crystal	space group	system	theory	remark	result
Ge2Si3Sn	Cm	Mg_Sn defect (next to 4 Ge), 1 of 6 replaced	DFT (PBEsol)	doubtful	substitution energy 0.7 eV
2H-MoSe2	-	Ni_Mo defect, 1 of 8 replaced	PET-OMat-S+D3(BJ) (machine-learned potential)	-	substitution energy 3.1 eV
Mo3S4Se6W2	Cm	-	HSE12s	-	theoretical band gap 1.3 eV
Au4Ni(1 1 0) surface	I4/m	film thickness 8.9 Å	mBEEF	-	density of states within about 0.2 eV of the Fermi level 0.626 states/eV per atom
AsIn6N2P3	Cm	neutral V_In defect (site 2 of 4), 36-atom supercell	DFT-LDA	doubtful: the moment doesn't fit the electron count, so bands are partly filled on this k-mesh	net spin moment of the cell 0.661 μB; largest spin moment on one atom 0.059 μB
CsNaSb(1 0 0) surface	I4/mmm	film thickness 5.5 Å	DFT (PBEsol)	-	surface energy 0.3 J/m²
PdPt2Si4	R-3m	Ag_Pt defect, 1 of 8 replaced	HSE06 hybrid DFT	-	density of states within about 0.4 eV of the Fermi level 0.254 states/eV per atom
K2PbSnAs2	P3m1	(11-20) surface, 4.2 Å film	HSE06 hybrid DFT	-	electron affinity 2.4 eV